compound	symmetry	system	functional	result
Ni3Al	#221	random distribution of Al on the Ni sublattice, defect concentration 4% on the Ni sublattice, 2.9 per 100 sites overall, FM starting configuration	GGA-PBEsol	shortest distance from Al to the nearest Al 2.55 Å; shortest distance from Al to the nearest Ni 2.36 Å; shortest distance from Ni to the nearest Ni 2.42 Å
NiAl	#221	random distribution of Ge on the Al sublattice, Al-site fraction 50%, overall site fraction 25.0/100	GGA-PBEsol	shortest distance from Al to the nearest Al 2.76 Å; shortest distance from Al to the nearest Ge 2.72 Å; shortest distance from Al to the nearest Ni 2.41 Å; shortest distance from Ge to the nearest Ge 2.79 Å; shortest distance from Ge to the nearest Ni 2.40 Å; shortest distance from Ni to the nearest Ni 2.65 Å